When LiBa$_2$NS (space group P4/mmm, No. 123) is calculated with LDA, the ΔH$_f$ is -1.38 eV/atom.
When PbGeAs2 (space group I-42d) is calculated with HSE06, the ΔH$_f$ is 0.08 eV/atom.
We ran HSE06 on CuAu$_2$In (space group P4/mmm, No. 123) (remark: doubtful: it includes the strain energy of another functional's geometry) and found that its ΔH$_f$ is -0.13 eV/atom.
When Au$_2$CuPd$_2$Sn (space group R3m, No. 160) is calculated with PET-MAD-S 1.6 (machine-learned potential), the ΔH$_f$ is -0.08 eV/atom.